First-principles data

harmonic transition-state theory on RPBE//rev-vdW-DF2 predicts that the reaction Ru(tmm)(CO)3* + O* → Ru(tmm)(CO)2* + CO2* on Ru(10-11) (tmm: trimethylenemethane) (remark: only an estimate, as no saddle converged) has a log10(k_f/s⁻¹) at 200 °C, per site at unit coverages of -6.5, a log10(k_f/s⁻¹) at 300 °C, per site at unit coverages of -3.0, a log10(k_f/s⁻¹) at 400 °C, per site at unit coverages of -0.6 and a log10(k_rev/s⁻¹) at 300 °C, per site at unit coverages of 2.9.